First-principles data

α-AlF3(11-20), top Al atom (originally bonded to 5 F) carrying 2 I (the surface has 2 F fewer), 1.39 nm² cell; r2SCAN+rVV10 (remark: a state may be metastable); atoms-in-molecules (AIM) Bader charge of Al 2.57 e; summed ligand Bader charge -1.39 e; Δz of the Al atom (positive outward) 0.01 Å; length of the shortest bond between Al and a surface atom 1.79 Å; number of remaining Al–surface bonds 3